PBE0-D3(BJ)//ωB97X-D3(BJ) predicts that the gas-phase dissociative ionization e⁻ + Sn(iPr)(NMe2)2 → Sn(iPr)(NMe2) + NMe2⁺ + 2 e⁻ (remark: not checked against measurements; a ground state's spin is unsure; the ion is taken intact, though it has a lower isomer) has a thermochemical threshold energy at 0 K of 9.78 eV.
ωB97M-V//ωB97X-D3(BJ) predicts that the gas-phase ion-pair formation e⁻ + Ta(NtBu)F2 → Ta(NtBu)F⁺ + F⁻ + e⁻ (remark: not checked against measurements) has a thermochemical threshold energy at 0 K of 10.42 eV.
ωB97M-V//ωB97X-D3(BJ) gives dissociative electron capture by gaseous FeOF to give FeO + F⁻ (remark: not checked against measurements; a ground state's spin is unsure) a thermochemical threshold energy at 0 K of 1.58 eV.
r²SCAN-D4//ωB97X-D3(BJ) gives the formation of the SiH⁺/NH$_{2}$⁻ ion pair in electron collisions with free SiH(NH$_{2}$) molecules (remark: not checked against measurements) a thermochemical threshold energy at 0 K of 12.02 eV.
r²SCAN-D4//ωB97X-D3(BJ) predicts that the gas-phase electron–RuOF collision process yielding the RuO⁺ fragment ion, a neutral F atom and 2 free electrons (remark: not checked against measurements; a ground state's spin is unsure) has a thermochemical threshold energy at 0 K of 13.64 eV.
PBE0-D3(BJ)//ωB97X-D3(BJ) gives the gas-phase dissociative electron attachment e⁻ + SnF2(OH) → SnF(OH)⁻ + F (remark: not checked against measurements) a thermochemical threshold energy at 0 K of 1.87 eV.
CCSD(T)//ωB97X-D3(BJ) predicts that the formation of the GaCl⁺/NH$_{2}$⁻ ion pair in electron collisions with free GaCl(NH$_{2}$) molecules (remark: not checked against measurements) has a thermochemical threshold energy at 0 K of 10.58 eV.
r²SCAN-D4//ωB97X-D3(BJ) gives the gas-phase dissociative electron attachment e⁻ + HfCl4 → HfCl3 + Cl⁻ (remark: not checked against measurements) a thermochemical threshold energy at 0 K of 1.67 eV.
r²SCAN-D4//ωB97X-D3(BJ) predicts that the gas-phase electron–RuClBr$_{3}$ collision process yielding the RuClBr$_{2}$⁺ fragment ion, a neutral Br atom and 2 free electrons (remark: not checked against measurements; a ground state's spin is unsure) has a thermochemical threshold energy at 0 K of 11.13 eV.
PBE0-D3(BJ)//ωB97X-D3(BJ) predicts that the production of CF$_{3}$⁻ plus B(CF$_{3}$)$_{2}$ by dissociative attachment of a free electron to vapor-phase B(CF$_{3}$)$_{3}$ (remark: not checked against measurements) has a thermochemical threshold energy at 0 K of 2.61 eV.
PBE0-D3(BJ)//ωB97X-D3(BJ) gives the gas-phase dissociative ionization e⁻ + W(CO)4(CNMe) → W(CO)3(CNMe) + CO⁺ + 2 e⁻ (CNMe: methyl isocyanide) (remark: not checked against measurements) a thermochemical threshold energy at 0 K of 16.01 eV.
B2GP-PLYP-D3(BJ)//ωB97X-D3(BJ) gives the gas-phase dissociative ionization e⁻ + MeCN → CMe⁺ + N + 2 e⁻ (parent molecule: acetonitrile) (remark: this method's mean absolute error is over its lab check's limit) a thermochemical threshold energy at 0 K of 17.74 eV.